First-principles data

| crystal | symmetry | method | DD-r2SCANH minimum direct gap minus fundamental gap [eV] |
|---|---|---|---|
| sodium antimonite | Cc, #9 | DD-r2SCANH with spin-orbit coupling | 0.24 |
| Cu5Ga2Al3O10 | R-3m | DD-r2SCANH with spin-orbit coupling | 0.97 |
| Co₂BeO₄ | Fd-3m, #227 | DD-r2SCANH | 0.00 |
| LiBa3Nb2O5(BO3)2F | Amm2 | DD-r2SCANH with spin-orbit coupling | 0.05 |
| Ca2Mg(CO3)3 | P-3c1 | DD-r2SCANH | 0.50 |
| alpha-gallium oxyhydroxide | Pnma, #62 | DD-r2SCANH with spin-orbit coupling | 0.00 |
| ZnPbF₆ | R-3, #148 | DD-r2SCANH with spin-orbit coupling | 0.00 |
| Ga₃InAs₄ | I-42m, #121 | DD-r2SCANH with spin-orbit coupling | 0.00 |
| HgSb₂S₄ | C2/m, #12 | DD-r2SCANH with spin-orbit coupling | 0.02 |
| Na₃SbSeS₃ | R3c, #161 | DD-r2SCANH with spin-orbit coupling | 0.00 |
| InPSe2S2 | P1 | DD-r2SCANH with spin-orbit coupling | 0.24 |
| Cs₂GeCl₂F₂ | Pnma, #62 | DD-r2SCANH with spin-orbit coupling | 0.10 |
| ZnMgBaSb₂ | P3m1, #156 | DD-r2SCANH with spin-orbit coupling | 0.00 |
| tetragonal PbTiO3 | P4mm | DD-r2SCANH with spin-orbit coupling | 0.78 |
| TlSe-type TlInS2 | I4/mcm | DD-r2SCANH with spin-orbit coupling | 0.00 |
| NaAsS2 | Cc | DD-r2SCANH with spin-orbit coupling | 0.00 |
| Co₂CaO₄ | Pnma, #62 | DD-r2SCANH | 0.00 |
| GaN | P42/mnm | DD-r2SCANH with spin-orbit coupling | 0.00 |
| Cs2BeGeTe4 | Fddd | DD-r2SCANH with spin-orbit coupling | 0.15 |
| TiSc₄O₈ | Amm2, #38 | DD-r2SCANH | 0.00 |
| MgRbCsGeTe₄ | I-4, #82 | DD-r2SCANH with spin-orbit coupling | 0.33 |
| Al₃MgGeN₅ | Pmn2₁, #31 | DD-r2SCANH with spin-orbit coupling | 0.00 |
| tetragonal lithium lutetium fluoride | - | DD-r2SCANH with spin-orbit coupling | 0.00 |
| ZnMgSi₂N₄ | P2₁, #4 | DD-r2SCANH with spin-orbit coupling | 0.39 |
| monoclinic zirconia | P2₁/c, #14 | DD-r2SCANH with spin-orbit coupling | 0.05 |
| calcium titanate | Pbcm, #57 | DD-r2SCANH | 0.07 |
| AlZnF₅ | C2/c, #15 | DD-r2SCANH with spin-orbit coupling | 0.01 |
| chalcopyrite magnesium silicon arsenide | - | DD-r2SCANH with spin-orbit coupling | 0.00 |
| delafossite CuYO₂ | R-3m, #166 | DD-r2SCANH with spin-orbit coupling | 0.09 |
| 4H-gallium selenide | - | DD-r2SCANH with spin-orbit coupling | 0.00 |
| RbSbS₂ | Cc, #9 | DD-r2SCANH with spin-orbit coupling | 0.00 |
| AlZnCdCuTe₄ | I-4, #82 | DD-r2SCANH with spin-orbit coupling | 0.00 |